Calculated properties

According to HSE06, a B_O center in Dy2O3 (Ia-3) (with the pure elements as reservoirs) (remark: the guest's 4f shell is frozen; not checked against measurements) has a formation energy at the VBM for charge state -1 of 13.37 eV and a formation energy at the VBM for charge state -3 of 24.13 eV.
According to transition-state theory on rev-vdW-DF2//r2SCAN+rVV10 (no better than guessing on published processes), the initial uptake of bis(cyclopentadienyl)cobalt after the inhibitor acetylacetone (enol) (100 Pa; a full layer wherever it stays) on bare Cu(111) versus amorphous SiO2 with 4.1 OH per nm² (precursor at 10 Pa) (remark: this method missed its lab check on sticking probabilities; first steps on ideal surfaces, not a film's selectivity; one patch of a glass that a learned potential made; the slab has a lower form; this approach missed its lab check on selectivity; uptake on Cu(111) is rough) has a base-10 logarithm of the uptake rate on Cu(111) relative to SiO2 at 150 °C of 6.7, a base-10 logarithm of the uptake rate on Cu(111) relative to SiO2 at 250 °C of 4.2 and a base-10 logarithm of the uptake rate on Cu(111) relative to SiO2 at 350 °C of 2.6.
According to r2SCAN+rVV10, a missing O atom at the (010) 180° domain wall of ferroelectric orthorhombic HfO2 (space group Pca2₁) (with the tetragonal pattern kept and the polar layers in register, charge +2, defect at (0.25, 0.75, 0.25) of the non-polar parent's cell, 3-fold O site, one defect per 53 Å² of wall) (remark: not checked against measurements; the wall slides freely from some places; the wall is held partway through a step, so it depends on the defects' spacing; uncorrected for its images' field, which can attract the wall) has a defect–domain-wall binding energy (positive = attractive) of 0.592 eV.
At the rev-vdW-DF2 level, an adlayer of N(CH3)2 on Ru/Si-terminated CsCl-type RuSi(110) (0.97 nm² cell) (remark: not checked against measurements; the surface itself rearranges; a forced packing, past saturation) shows an average formation energy per adsorbate at a coverage of 7.2 nm⁻², relative to gas-phase CH4, NH3 and H2 of 2.82 eV.
At the rev-vdW-DF2 level, the reaction chain-C6* → 2 CCC* on Co/Si-terminated CoSi(100) (chain-C6: a chain of bare carbon atoms) (remark: not checked against measurements) shows a reaction energy with each species adsorbed separately of 0.22 eV.
At the PBEsol level, wurtzite AlN alloyed with Mg and Ta at 25% and 12.5% of the cation sites, respectively ((0001) film at -1% biaxial strain, one quasi-random Al30Mg12Ta6N48 cell, single domain) (remark: not checked against measurements) shows an e33 of 1.84 C/m2, an e31 of -0.63 C/m2, an e15 of -0.37 C/m2 and a piezoelectric stress constant e31,f of a clamped thin film of -1.49 C/m2.
At the PBEsol level, antipolar orthorhombic ZrO2 (Pbca) with 12.5% of the cations replaced by Al and 6.25% of the anions by F (stress-free, one quasi-random Zr28Al4O60F4 cell) (remark: not checked against measurements) shows a computed energy band gap (counting any defect levels) of 3.70 eV.
At the RPBE//rev-vdW-DF2 level, the decomposition of surface-bound MoCl2 to surface-bound MoCl and Cl on Mo(110) with 5.3 coadsorbed C atoms per nm² (1.12 nm² cell) (remark: the layer has a lower arrangement that the search missed; the layer rearranges into a higher form than its reference, and a lower one may exist) shows a difference in gas-referenced transition-state energy between the covered and clean surfaces (covered − clean) of -0.70 eV.
At the scalar-relativistic r2SCAN level, the lithium–chromium neutral-atom pair in isolation (lowest electronic state found, spin-unrestricted) shows a 2M_S at R = 0.7 Å of 1, a 2M_S at R = 0.8 Å of 1, a 2M_S at R = 0.9 Å of 1, a 2M_S at R = 1 Å of 1, a 2M_S at R = 1.1 Å of 1 and a 2M_S at R = 1.2 Å of 5.
At the r2SCAN level, a Ti_Zn center in ZnInGaO4 (R3m) (ordered model, charge +2) shows a Ti-O bond length (3 nearest O atoms) of 1.86 Å, a longitudinal force constant ΦL(Ti–O) for the 3 O atoms nearest to Ti of 14.3 eV/Å², an interatomic distance r(Ti–O) to the 4th closest O atom of 1.86 Å, a bond-stretching force constant k between Ti and its 4th closest O atom of 12.8 eV/Å², an interatomic distance r(Ti–O) to the 5th closest O atom of 2.33 Å and a bond-stretching force constant k between Ti and its 5th closest O atom of -1.1 eV/Å².
According to HSE06 on r2SCAN geometries, an O atom (neighbours Zn at 1.95 Å (which has 4 O), Zn at 1.99 Å (4 O), Zn at 2.00 Å (4 O), Zn at 2.02 Å (4 O); 2.69 Å from the defect) at interstitial H (charge 0; as H on metal; nearest metals Zn at 1.7 Å, Zn at 2.1 Å, Zn at 2.5 Å, Zn at 2.8 Å and Zn at 3.1 Å) in amorphous In-Zn mixed oxide with a molar In-to-Zn ratio of 1:3 (remark: a learned potential made the glass; the structure isn't a minimum in HSE06; this form is never the stable one in HSE06) has a s-orbital spin population in the atom's PAW sphere of 0.003 electrons and a p contribution to the atom's net spin in its projector augmented-wave (PAW) sphere of 0.069 electrons.
At the r2SCAN-D4//ωB97X-D3(BJ) level, the gas-phase ion-pair formation e⁻ + Hf(O)H2 → HfH2⁺ + O⁻ + e⁻ (remark: not checked against measurements) shows a thermochemical threshold at 0 K of 13.60 eV.
According to RPBE on r2SCAN+rVV10 geometries, FE KNbO3 (tetragonal, P4mm, (001) orientation) contacted on both sides by TiC(001) electrodes shorted together (17 cation planes thick, ending in KO, rock-salt TiC strained to fit the film, abrupt single-domain model) (remark: not checked against measurements; the electrode is strained by up to 8.1%; sensitive to the k-mesh; carriers spilled into the film in r2SCAN+rVV10, so barriers and fields reflect a pinned band edge, not the interface) has an out-of-plane electric field E_film (negative if opposed to the polarization P) of -2.1 MV/cm.
At the DD-RSH-CAM level, a Sn_Cd center in wurtzite CdS (remark: a charge may not be stable) shows a free-to-bound emission linewidth at 300 K (hole capture in charge state +1) of 0.47 eV.
At the PBE0-D3(BJ) level, gaseous Ga(MeCp) shows a dipole moment of the molecule, μ of 0.37 D, an energy of the highest occupied molecular orbital of -6.61 eV, a computed H-L gap of 6.29 eV, a ZPE of 291.3 kJ/mol, a S° at T = 298 K of 351 J/(mol K) and a harmonic wavenumber of the strongest infrared band of 804 cm⁻¹.
At the r2SCAN level, a vacancy of Hf in HfSiO4 (I41/amd) (net spin 0 μB at charge 0 and 1 μB at charge -1) (remark: one charge is never the lowest (negative U)) shows a total mass-weighted distortion ΔQ (0/-1) of 5.89 amu^½ Å and a largest atomic displacement between the 0 and -1 charge states of 0.87 Å.